Computed values

Calculations on hexagonal Ir1 Np1 Sn1 (P-62m) with DFT-LDA yield a density of states within about 0.4 eV of the Fermi level of 2.225 states/eV per atom, a spin polarisation near the Fermi level of 83.12 % and a largest spin moment on one atom of 3.216 μB. Calculations on a neutral Zn vacancy in Hf2Fe2Zn (P4/mbm) (30-atom cell) with HSE06 hybrid DFT yield a density of states within about 0.4 eV of the Fermi level of 0.569 states/eV per atom, a spin polarisation near the Fermi level of 14.81 %, a net spin moment of the cell of 25.88 μB and a largest spin moment on one atom of 2.779 μB. Calculations on As(Al) (next to 6 Al and 8 Ru) in tetragonal Al3 Ru2 (I4/mmm) (16.7% As-doped) with GGA-PBEsol (remark: doubtful: the average over energy may be far from the value at the Fermi level itself, and can even change the other way) yield a density of states within about 0.4 eV of the Fermi level of 0.336 states/eV per atom. Calculations on Ga substituting for Ir in L10 VIr (P4/mmm) (25% Ga) with r2SCAN meta-GGA yield a density of states within about 0.4 eV of the Fermi level of 0.870 states/eV per atom. With SOGGA, we obtain for a neutral Cu-on-As antisite in CaCuAs (I41md) (30-atom cell) a density of states within about 0.4 eV of the Fermi level of 0.321 states/eV per atom. Calculations on tetragonal Bi1 Ca4 O1 Pt1 (I4mm) with HSE03 yield a density of states within about 0.4 eV of the Fermi level of 0.290 states/eV per atom. With BEEF-vdW, we obtain for Si substituting for Ga (site 2 of 3) in Sr2AgGa4Ge3 (C222) (1 in 12) a density of states within about 0.4 eV of the Fermi level of 0.340 states/eV per atom. Calculations on V substituting for Sc (site 3 of 3) in Sc5O2 (P-1) (1 in 20) with BLYP yield a density of states within about 0.4 eV of the Fermi level of 1.029 states/eV per atom. Calculations on tetragonal Cr2 La3 N6 (I4/mmm) with vdW-DF yield a density of states within about 0.4 eV of the Fermi level of 0.525 states/eV per atom and a spin polarisation near the Fermi level of 51.65 %. With DFT-LDA, we obtain for neutral Ti(Al) in tetragonal Al1 N1 Ti1 (I-4m2) (supercell of 30 atoms) (remark: doubtful: the average over energy may be far from the value at the Fermi level itself, and can even change the other way) a density of states within about 0.4 eV of the Fermi level of 0.546 states/eV per atom. Calculations on tetragonal Co2 Ge1 Mg2 (P4/mbm) with GGA-PBEsol yield a density of states within about 0.4 eV of the Fermi level of 0.643 states/eV per atom, a spin polarisation near the Fermi level of 1.07 %, a shear modulus (Hill average) of 54.55 GPa, a Young's modulus (Hill average) of 140.9 GPa, an elastic constant C11 of 201.0 GPa and an elastic constant C12 of 131.3 GPa. With GGA-PBEsol, we obtain for Ta5W4Ru (P4/mmm) a density of states within about 0.4 eV of the Fermi level of 0.567 states/eV per atom. With HISS, we obtain for Ni(Pd) (site 2 of 3) in rhombohedral Pd4 Zr3 (R-3) (sublattice concentration 1/16) a density of states within about 0.4 eV of the Fermi level of 0.485 states/eV per atom. With r2SCAN meta-GGA, we obtain for monoclinic Re5 Ta2 (C2/m) a density of states within about 0.4 eV of the Fermi level of 0.659 states/eV per atom. Calculations on orthorhombic Ag1 Al12 Cu3 (Fmmm) with r2SCAN meta-GGA yield a density of states within about 0.4 eV of the Fermi level of 0.274 states/eV per atom. With r2SCAN meta-GGA, we obtain for neutral V(Hf) in tetragonal Hf1 Mg3 Pd4 (P4/mmm) (supercell of 32 atoms) a density of states within about 0.4 eV of the Fermi level of 0.426 states/eV per atom.